| crystal | space group | case | theory | remark | result |
|---|---|---|---|---|---|
| Ru4CoIr7 | C2 | -3.6% uniaxial strain along [010] | CHGNet 0.3.0 (machine-learned potential) | - | E<sub>strain</sub> 15.67 meV/atom; axial stress under uniaxial loading (tensile positive) -10.60 GPa |
| scheelite-type NaO<sub>4</sub>I | - | biaxially strained by -1% in the (001) plane | GGA-PBEsol | - | E<sub>strain</sub> 0.813 meV/atom; direction-averaged in-plane stress σ<sub>ip</sub> (positive for tension) -0.670 GPa |
| orthorhombic Mn<sub>3</sub>Fe<sub>2</sub>Co<sub>2</sub> | #69 | ε_[001] = +1.6%, uniaxial | PET-OMat-S (machine-learned potential) | - | E<sub>strain</sub> 1.847 meV/atom; axial stress under uniaxial loading (tensile positive) 3.351 GPa |
| LiAs3O8 | C2/m | +1.5% biaxial strain in the (001) plane | r²SCAN | - | E<sub>strain</sub> 3.656 meV/atom; direction-averaged in-plane stress σ<sub>ip</sub> (positive for tension) 3.721 GPa |
| Cs3RbSn4Bi4 | Cm | -1.5% uniaxial strain along [001] | PET-OMat-S (machine-learned potential) | - | E<sub>strain</sub> 0.550 meV/atom; axial stress under uniaxial loading (tensile positive) -0.206 GPa |
| orthorhombic Ba<sub>3</sub>ZrTi<sub>2</sub>O<sub>9</sub> | #38 | biaxially strained by +1% in the (001) plane | PET-OMat-S+D3(BJ) (machine-learned potential) | - | E<sub>strain</sub> 2.687 meV/atom; direction-averaged in-plane stress σ<sub>ip</sub> (positive for tension) 3.117 GPa |
| trigonal Cd<sub>6</sub>Zn<sub>2</sub>Se<sub>5</sub>Te<sub>3</sub> | #156 | applied [0001]–[1-100] shear of +1.5% | PET-MAD-S 1.6 (machine-learned potential) | - | E<sub>strain</sub> 0.261 meV/atom; τ 0.195 GPa |
| trigonal In<sub>3</sub>Al<sub>3</sub>P<sub>5</sub>Sb | #156 | +3% biaxial strain parallel to (10-10), zero out-of-plane strain | GFN1-xTB (tight binding) | - | E<sub>strain</sub> 18.20 meV/atom; direction-averaged in-plane stress σ<sub>ip</sub> (positive for tension) 4.167 GPa |
| InGaS3 | P61 | -2% biaxial strain in the (0001) plane | GGA-PBEsol | - | E<sub>strain</sub> 4.305 meV/atom; direction-averaged in-plane stress σ<sub>ip</sub> (positive for tension) -1.388 GPa |
| hexagonal GeC (germanium carbide) | #194 | ε_[0001] = -3.6%, uniaxial | GFN1-xTB (tight binding) | doubtful: it relaxed to a cell whose proportions differ from the given one's by over 8% | E<sub>strain</sub> 0.907 meV/atom; axial stress under uniaxial loading (tensile positive) -0.450 GPa |
| Li2HCl | R-3m | +3% biaxial strain in the (0001) plane, other dimensions held | vdW-DF-cx | - | E<sub>strain</sub> 5.857 meV/atom; direction-averaged in-plane stress σ<sub>ip</sub> (positive for tension) 2.321 GPa |
| tetragonal Hf<sub>5</sub>RhRu<sub>4</sub> | #123 | biaxially strained by +1% in the (001) plane | GGA-PBEsol | - | E<sub>strain</sub> 4.114 meV/atom; direction-averaged in-plane stress σ<sub>ip</sub> (positive for tension) 4.076 GPa |